First-principles data

## Co3Ga2Ge (Cmmm, orthorhombic), under +2.4% shear between [100] and [001]
DFT (PBEsol) results
density of states within about 0.2 eV of the Fermi level: 0.487 states/eV per atom
spin polarisation near the Fermi level: 37.56 %
largest spin moment on one atom: 0.534 μB
energy relative to the unstrained cell: 1.859 meV/atom
shear stress: 2.138 GPa

## GaBNSb (P3m1, trigonal), (0001) in-plane biaxial strain of +2.4%
DFT-LDA results
density of states within about 0.2 eV of the Fermi level: 0.134 states/eV per atom
energy relative to the unstrained cell: 14.64 meV/atom
mean in-plane stress, positive in tension: 6.472 GPa

## CoPd3Ni4 (P4/mmm, tetragonal)
TASK results
density of states within about 0.2 eV of the Fermi level: 1.168 states/eV per atom
spin polarisation near the Fermi level: -76.23 %
largest spin moment on one atom: 2.061 μB

## TiNbC (R-3m, rhombohedral)
AM05 results
density of states within about 0.2 eV of the Fermi level: 0.670 states/eV per atom

## Ti2TaW3 (P3m1, trigonal)
r²SCAN+D3(BJ)+SOC results
density of states within about 0.2 eV of the Fermi level: 0.965 states/eV per atom

## RuCoPbO6 (P312)
LDA+U results
density of states within about 0.2 eV of the Fermi level: 0.494 states/eV per atom
spin polarisation near the Fermi level: 11.04 %
largest spin moment on one atom: 0.491 μB

## Y2ZrAs3 (I4/mmm, tetragonal)
r2SCAN meta-GGA results
density of states within about 0.2 eV of the Fermi level: 0.280 states/eV per atom
shear modulus (Hill average): 63.73 GPa
Young's modulus (Hill average): 156.1 GPa
elastic constant C11: 173.1 GPa
elastic constant C12: 81.10 GPa
elastic constant C13: 28.57 GPa

## Ir3Au (R-3m, rhombohedral), (0001) in-plane biaxial strain of -1%
r2SCAN meta-GGA results
density of states within about 0.2 eV of the Fermi level: 0.863 states/eV per atom
mean Fermi velocity: 5.537 10⁵ m/s
energy relative to the unstrained cell: 5.977 meV/atom
mean in-plane stress, positive in tension: -6.652 GPa

## Ti6AuPd (Pm-3, cubic)
r2SCAN meta-GGA results
density of states within about 0.2 eV of the Fermi level: 1.123 states/eV per atom

## Sr3BiO (Pm-3m)
HSE06 hybrid DFT results
density of states within about 0.2 eV of the Fermi level: 0.453 states/eV per atom

## BaAuAlGe2 (I4mm)
DFT (PBEsol) results
density of states within about 0.2 eV of the Fermi level: 0.350 states/eV per atom
shear modulus (Hill average): 37.03 GPa
Young's modulus (Hill average): 94.86 GPa
elastic constant C11: 114.7 GPa
elastic constant C12: 45.49 GPa
elastic constant C13: 55.03 GPa

## SnGeSi (P-3m1), +4.5% biaxial strain in the (0001) plane, other dimensions held
HSE06 hybrid DFT results
density of states within about 0.2 eV of the Fermi level: 0.035 states/eV per atom

## Ni3C (R-3c), +2.4% biaxial strain in the (0001) plane
DFT (PBEsol) results
density of states within about 0.2 eV of the Fermi level: 0.642 states/eV per atom
energy relative to the unstrained cell: 9.421 meV/atom
mean in-plane stress, positive in tension: 6.441 GPa

## ZnSiAs2 (R3m), -1% biaxial strain in the (11-20) plane
r2SCAN meta-GGA results
density of states within about 0.2 eV of the Fermi level: 0.096 states/eV per atom
energy relative to the unstrained cell: 1.580 meV/atom
mean in-plane stress, positive in tension: -1.218 GPa

## Au3Zn2 (Immm, orthorhombic)
DFT (PBEsol) results
density of states within about 0.2 eV of the Fermi level: 0.244 states/eV per atom
shear modulus (Hill average): 28.15 GPa
Young's modulus (Hill average): 79.43 GPa
Poisson's ratio (Hill average): 0.411
longitudinal speed of sound in a polycrystal: 3.485 km/s
transverse speed of sound in a polycrystal: 1.358 km/s

## Ni2Si (Pmmn), on the lattice of Ni2Ge
r2SCAN meta-GGA results
density of states within about 0.2 eV of the Fermi level: 0.362 states/eV per atom
Drude plasma energy (mean over directions): 4.075 eV
resistivity times mean free path, ρλ (mean over directions): 14.44 10⁻¹⁶ Ω m²
measured: unstrained Ni2Si (Pnma): plasma energy = 2.4 eV (optical)

## Rh4TiAl5 (P4/mmm, tetragonal), fixed Rh4CuAl5 cell
HSE06 hybrid DFT results
density of states within about 0.2 eV of the Fermi level: 0.194 states/eV per atom

## MnCo2Pb3 (Cmmm)
r²SCAN+rVV10 results
density of states within about 0.2 eV of the Fermi level: 0.424 states/eV per atom
spin polarisation near the Fermi level: -1.45 %
largest spin moment on one atom: 3.914 μB

## LuPd2Si2 (I4/mmm, tetragonal)
OFR2 results
density of states within about 0.2 eV of the Fermi level: 0.486 states/eV per atom

## ReB2 (R-3m, rhombohedral), (10-10) in-plane biaxial strain of +1.6%
HSE06 hybrid DFT results
density of states within about 0.2 eV of the Fermi level: 0.226 states/eV per atom
energy relative to the unstrained cell: 10.30 meV/atom
mean in-plane stress, positive in tension: 11.27 GPa

## Ca2ZnY (P4mm)
mBEEF results
density of states within about 0.2 eV of the Fermi level: 0.993 states/eV per atom
mean Fermi velocity: 2.401 10⁵ m/s

## TaNbPdNi (P4mm, tetragonal)
HISS+SOC results
density of states within about 0.2 eV of the Fermi level: 0.374 states/eV per atom
mean Fermi velocity: 5.676 10⁵ m/s

## BaZn3In (I4mm)
HSE06 hybrid DFT results
density of states within about 0.2 eV of the Fermi level: 0.486 states/eV per atom

## Ge5C3 (R3m), on the lattice of Si5C3
mBEEF results
density of states within about 0.2 eV of the Fermi level: 0.166 states/eV per atom

## MnCoIrSn (Pmmm, orthorhombic)
DFT-LDA results
density of states within about 0.2 eV of the Fermi level: 0.857 states/eV per atom
mean Fermi velocity: 2.337 10⁵ m/s
spin polarisation near the Fermi level: 14.73 %
largest spin moment on one atom: 3.150 μB

## Heusler MnCo2Si (Fm-3m, cubic), (001) in-plane biaxial strain of -0.5%
LAK results
density of states within about 0.2 eV of the Fermi level: 0.266 states/eV per atom
mean Fermi velocity: 6.045 10⁵ m/s
spin polarisation near the Fermi level: 90.76 %
largest spin moment on one atom: 3.201 μB
measured: unstrained MnCo2Si (L21, Fm-3m): ordered moment = 3.6 μB (for Mn)

## Zr3MoRu2 (P4/mmm)
DFT-LDA results
density of states within about 0.2 eV of the Fermi level: 0.721 states/eV per atom

## MgTiZn (P4/nmm, tetragonal), fixed MgHfZn cell
DFT-LDA results
density of states within about 0.2 eV of the Fermi level: 0.707 states/eV per atom

## Zr3Sn (P6_3/mmc, hexagonal)
r²SCAN+rVV10 results
density of states within about 0.2 eV of the Fermi level: 0.784 states/eV per atom

## HfRuCuSi2 (I-4m2), +1.5% biaxial strain in the (001) plane
optB86b-vdW results
density of states within about 0.2 eV of the Fermi level: 0.642 states/eV per atom

## TiV2C2 (R-3m)
r2SCAN meta-GGA results
density of states within about 0.2 eV of the Fermi level: 0.334 states/eV per atom

## La2NiP2 (I4/mmm, tetragonal)
DFT-LDA results
density of states within about 0.2 eV of the Fermi level: 0.276 states/eV per atom